According to ωB97X-D3(BJ), the reactant adduct of the vapor-phase abstraction step VCl4 + SiCl3 → VCl3 + SiCl4 (on the triplet surface) has a vanadium–chlorine distance for the bond that the reaction cleaves of 2.12 angstrom, a Mayer bond order of the V–Cl bond broken in the reaction of 1.17, a silicon–chlorine distance for the bond that the reaction forms of 3.89 angstrom and a Mayer bond order of the new Si–Cl bond made by the reaction of 0.00.

At the ωB97X-D3(BJ) level, the gas-phase ligand exchange VCl4 + Si2H6 → VHCl3 + SiH3SiH2Cl shows a length of the reacting V–Cl bond in the first reactant of 2.12 angstrom, a Mayer bond order (MBO) of the reactive V–Cl bond in the first reactant of 1.20, a Hirshfeld charge q_V in reactant 1 of 0.34 e, a R_Si–H (reacting bond in reactant 2) of 1.49 angstrom, a Mayer bond order of the second reactant's reacting silicon–hydrogen bond of 0.95 and a second reactant's Hirshfeld charge on the reaction-site silicon atom of 0.2 e.